With r²SCAN, we obtain for Zr4CuGe (space group P4/mcc) a volume-specific absorption cross-section σ_abs/V of a small sphere in H₂O (400–700 nm) of 17 μm²/μm³ and a volume-specific absorption cross-section σ_abs/V of a small sphere in H₂O (700–1350 nm) of 5.3 μm²/μm³.

With r²SCAN, we obtain for Ca2Cu3ZnAl4 (space group P-4m2, #115) a volume-specific absorption cross-section σ_abs/V of a small sphere in H₂O (400–700 nm) of 27 μm²/μm³ and a volume-specific absorption cross-section σ_abs/V of a small sphere in H₂O (700–1350 nm) of 4.0 μm²/μm³.

Calculations on Ca4Ir2Zn3 (space group C2/m) with r²SCAN yield a volume-specific absorption cross-section σ_abs/V of a small sphere in H₂O (400–700 nm) of 25 μm²/μm³ and a volume-specific absorption cross-section σ_abs/V of a small sphere in H₂O (700–1350 nm) of 6.6 μm²/μm³.

Calculations on BaIr2Zn3 (space group Cmcm, #63) with r²SCAN yield a volume-specific absorption cross-section σ_abs/V of a small sphere in H₂O (400–700 nm) of 25 μm²/μm³ and a volume-specific absorption cross-section σ_abs/V of a small sphere in H₂O (700–1350 nm) of 5.6 μm²/μm³.

Calculations on BaZn2In2 (space group P4/nmm, #129) with r²SCAN yield a volume-specific absorption cross-section σ_abs/V of a small sphere in H₂O (400–700 nm) of 16 μm²/μm³ and a volume-specific absorption cross-section σ_abs/V of a small sphere in H₂O (700–1350 nm) of 6.8 μm²/μm³.

With r²SCAN, we obtain for V4GaGeN2 (space group P-6m2, #187) a volume-specific absorption cross-section σ_abs/V of a small sphere in H₂O (400–700 nm) of 16 μm²/μm³ and a volume-specific absorption cross-section σ_abs/V of a small sphere in H₂O (700–1350 nm) of 5.0 μm²/μm³.

Calculations on C15 TaCo2 (space group Fd-3m, #227) with r²SCAN yield a volume-specific absorption cross-section σ_abs/V of a small sphere in H₂O (400–700 nm) of 11 μm²/μm³ and a volume-specific absorption cross-section σ_abs/V of a small sphere in H₂O (700–1350 nm) of 3.7 μm²/μm³.

With r²SCAN, we obtain for SrNi4SbAs2 (space group P4/mmm) a volume-specific absorption cross-section σ_abs/V of a small sphere in H₂O (400–700 nm) of 31 μm²/μm³ and a volume-specific absorption cross-section σ_abs/V of a small sphere in H₂O (700–1350 nm) of 6.6 μm²/μm³.